Calculated properties

Q: What does r2SCAN+U give for monoclinic Bi1 Fe4 La3 O12 (space group Pm, monoclinic)?
A: The energy of formation is -2.51 eV per atom.

Q: What does r²SCAN give for rhombohedral Fe2 Ni3 O12 Te2 (space group R3, rhombohedral)?
A: The energy of formation is -1.25 eV per atom.

Q: What does r2SCAN+U give for RbFeF5 (space group Immm)?
A: The energy of formation is -2.50 eV per atom.

Task: estimate the r²SCAN result for hexagonal B1 Ge2 Rh6 (space group P-62m, hexagonal).
Answer: energy of formation -0.33 eV per atom

Task: estimate the r²SCAN result for orthorhombic Ir4 Mn3 (space group Cmcm, orthorhombic).
Answer: energy of formation -0.40 eV per atom

Task: estimate the r²SCAN result for orthorhombic Fe1 S5 Si2 (space group C2221, orthorhombic).
Answer: energy of formation -0.68 eV per atom

Task: estimate the r²SCAN result for Cr3Si-type Ta3Si.
Answer: energy of formation -0.30 eV per atom
In the lab, Ta3Si (P42/n) shows a formation enthalpy of -154 kJ/mol (298 K).

Task: estimate the r²SCAN result for hexagonal Pb1 S2 Ta1 (space group P63/mmc, hexagonal).
Answer: energy of formation -1.01 eV per atom

Q: What does r2SCAN+rVV10 give for Li2TcBr6 (space group C2/m)?
A: The energy of formation is -0.99 eV per atom.

Task: estimate the r2SCAN+rVV10 result for triclinic Co2 H2 O7 Sr3 (space group P-1, triclinic).
Answer: energy of formation -2.08 eV per atom

Task: estimate the r2SCAN+U result for hollandite titanium dioxide.
Answer: energy of formation -3.24 eV per atom
When TiO2 (rutile, P42/mnm) is measured, the formation enthalpy is -932 kJ/mol (298 K).

Task: estimate the PBE result for cubic thorium hexaboride (space group Pm-3m, cubic).
Answer: energy of formation -0.49 eV per atom
Measurements on it find a formation enthalpy of -66 kcal/mol (cubic, D2_1 type, 298 K).

Task: estimate the r²SCAN result for orthorhombic Al2 Eu1 O6 Y1 (space group Pmn21, orthorhombic).
Answer: energy of formation -3.46 eV per atom

Q: What does r²SCAN give for K2Pt3S4 (space group Fddd)?
A: The energy of formation is -0.83 eV per atom.

Task: estimate the r²SCAN result for monoclinic Na2 S3 Sn1 (space group Cc, monoclinic).
Answer: energy of formation -0.97 eV per atom

Task: estimate the r²SCAN result for Cs2NbSn5 (space group Cmcm).
Answer: energy of formation -0.20 eV per atom

Q: What does HSE06 give for cubic Ge1 Hf3 O8 (space group P-43m, cubic)?
A: The energy of formation is -3.15 eV per atom.

Q: What does PBE give for orthorhombic B2 Be2 Ni1 (space group Pnnm, orthorhombic)?
A: The energy of formation is 0.14 eV per atom.

Q: What does r2SCAN+rVV10 give for rhombohedral Br1 Cs1 F2 (space group R-3m, rhombohedral)?
A: The energy of formation is -1.95 eV per atom.

Task: estimate the r2SCAN+rVV10 result for orthorhombic cobalt dioxide (space group Pnnm, orthorhombic).
Answer: energy of formation -1.19 eV per atom

Task: estimate the PBE result for cubic As1 Ni1 Se1 (space group P213, cubic).
Answer: energy of formation -0.29 eV per atom

Task: estimate the r²SCAN result for Mg(N3)2 (space group Ama2).
Answer: energy of formation 0.09 eV per atom

Q: What does PBEsol give for monoclinic Li3 O9 Ti4 (space group C2/m, monoclinic)?
A: The energy of formation is -2.87 eV per atom.

Task: estimate the PBE result for CaBe2Ge2-type YIr2Si2.
Answer: energy of formation -1.06 eV per atom

Task: estimate the r²SCAN result for orthorhombic Ca4 La1 Sb1 Te4 (space group Cmcm, orthorhombic).
Answer: energy of formation -1.81 eV per atom

Task: estimate the r²SCAN result for rhombohedral Ca2 Li4 Rb1 Sb3 (space group R-3m, rhombohedral).
Answer: energy of formation -0.90 eV per atom

Task: estimate the r²SCAN result for orthorhombic Ce1 Co1 Si2 (space group Cmcm, orthorhombic).
Answer: energy of formation -0.73 eV per atom

Q: What does r²SCAN give for triclinic B1 C3 N3 Sr2 (space group P-1, triclinic)?
A: The energy of formation is -0.41 eV per atom.

Task: estimate the r2SCAN+U result for triclinic Li1 O6 V3 (space group P1, triclinic).
Answer: energy of formation -2.47 eV per atom

Task: estimate the LDA result for Ru2Be (space group Fddd).
Answer: energy of formation -0.12 eV per atom

Task: estimate the r²SCAN result for monoclinic As4 La1 Ru4 Sr1 (space group C2/m, monoclinic).
Answer: energy of formation -0.81 eV per atom

Task: estimate the r2SCAN+U result for orthorhombic Al1 Cr1 Ni1 O4 (space group Imma, orthorhombic).
Answer: energy of formation -2.42 eV per atom